1. Ir (Fm-3m), open [11-2] step on the (111) surface, no reconstruction, monolayer-high, from the (243) vicinal surface with 8.1 Å wide terraces: LDA on rescaled PBEsol geometries (remark: such dipoles came out smaller than the few measured ones) electric dipole moment of one repeat length of step (positive for work function change ΔΦ < 0) 0.349 D
2. WSi2, step along [3-31] on the (110) surface, C11b structure, unreconstructed, one layer high, from the vicinal (2 1 -3) surface with terraces 3.4 Å wide: r2SCAN+rVV10 on rescaled PBEsol geometries (remark: such dipoles came out smaller than the few measured ones) electric dipole moment of one repeat length of step (positive for work function change ΔΦ < 0) -0.039 D